First-principles data

tetragonal CsF2 (No. 139), shear strain of +3.6% between the [110] and [001] directions; PBEsol (remark: doubtful: the differences between the cells may be largely numerical noise or rounding; without LO-TO splitting); highest-frequency Γ mode without LO–TO splitting: 302 1/cm
orthorhombic Cu2ZnSiS4, uniaxial strain ∥ [001]: +0.75%; PBEsol (remark: without LO-TO splitting); highest-frequency Γ mode without LO–TO splitting: 509 1/cm
Li4AgBr5 (R3m); r2SCAN; volume per atom: 26 Å3/atom
rhombohedral In3GaSe2S2 (No. 160), uniaxial strain ∥ [11-20]: +3%; DD-RSH-CAM+SOC; calculated bandgap energy: 1.5 eV